Computed values

Q: What does DFT-r2SCAN give for an O atom (bonded to 2 In and 1 Ga; 3.98 Å from the defect) at interstitial H (charge -1; as a hydroxyl; nearest metals Ga at 2.6 Å, Ga at 2.7 Å, In at 2.7 Å, In at 2.8 Å and In at 3.2 Å) in amorphous In-Ga-Zn oxide (In:Ga:Zn = 3:1:1) (remark: such values missed their lab check; a learned potential made the glass; metals trap two of the electrons, and in HSE06 such forms are almost never as stable as charge +1)?
A: The C_Q(¹⁷O) is 5.88 MHz and the electric-field-gradient (EFG) asymmetry η is 0.47.

Task: estimate the RPBE result for Si substituting for Cu at the Σ5 (310)[001] symmetric tilt grain boundary in fcc Cu (one Si atom per 0.20 nm² of boundary, pulled along its normal at 0 K with the lateral lattice held, 40-site bicrystal 3.6 Å across at its narrowest with boundaries 12 Å apart, strain counted from the clean bicrystal's length, tension positive).
Answer: normal traction at 0% strain 0.3 GPa, normal traction at 3% strain 4.6 GPa, normal traction at 6% strain 8.1 GPa, normal traction at 9% strain 10.8 GPa, normal traction at 12% strain 12.7 GPa and normal traction at 12.75% strain 13.1 GPa

Task: estimate the DFT-r2SCAN result for a carbon atom occupying a silicon lattice site next to a germanium atom occupying a silicon lattice site (C_Si–Ge_Si) in α-quartz SiO2 [#154] (total magnetic moment 1 μB for q = +1 and 0 μB for q = 0) (remark: such values missed their lab check).
Answer: E_rel (q = 0, from the q = +1 geometry) 2.70 eV

Q: What does DFT-r2SCAN give for Fe_i diffusion in tetragonal WSi2 [#139]?
A: The Bader charge of Fe in the lowest-energy configuration is -2.12 e, the magnetic moment of the iron atom in the minimum-energy configuration is 0.98 μB, the ground-state relaxation volume is 17.7 Å3, the minimum Fe-Si distance in the ground state is 2.05 Å and the minimum Fe-W distance in the ground state is 2.59 Å.

Q: What does harmonic transition-state theory on rev-vdW-DF2 give for the reaction AlClI2* → AlClI* + I* on Al-terminated Ni2Al3(10-11) (remark: this method missed its lab check on barriers)?
A: The log10 of the rate constant of the forward reaction in s⁻¹ at 200 °C is 10.3, the log10 of the rate constant of the forward reaction in s⁻¹ at 300 °C is 10.7, the log10 of the rate constant of the forward reaction in s⁻¹ at 400 °C is 11.1, the log₁₀(k_−1/s⁻¹), reverse step, per site with θ = 1 for each reacting adsorbate, T = 300 °C is 9.7 and the log10 of the reaction probability per incident gas molecule at 300 °C is 0.0.

Task: estimate the DFT-r2SCAN result for tetragonal TaAl3 [#139] (TiAl3-type (D022) structure, pulled in tension along [001] under a constant hydrostatic tension of 2 GPa, other stresses allowed to relax, stress and strain zeroed at the hydrostatic state) (remark: past the first instability in r2SCAN).
Answer: length of the most stretched Ta–Al bond at 30% tensile strain 3.358 Å

Task: estimate the PBEsol ΔSCF on r2SCAN+rVV10 geometries result for a C atom (bonded to 3 H and N; one of 4 alike) of intact adsorbed SiMe2(NMe2)2 on OH-terminated anatase TiO2(001) (4.7 terminal OH nm⁻²) (adsorption density 0.78 nm⁻²) (remark: its lab check passed, but had no case like this; the real surface's full reconstruction is left out; at best metastable, as a reacted form is lower).
Answer: C 1s binding energy (referenced to the vacuum level of the adsorbate-free surface, calibrated to one measured line) 290.43 eV

Task: estimate the r2SCAN+rVV10 result for polar orthorhombic Hf0.25Zr0.75O2 (space group 29) with cation-site Sc at 12.5% and compensating O vacancies on 3.12% of the O sublattice (zero stress, single Zr21Hf7Sc4O62 SQS, homogeneous polarization switching via the tetragonal phase).
Answer: V/N_cation at the transition state 33.53 Å3 and computed energy gap (at the transition state) 4.26 eV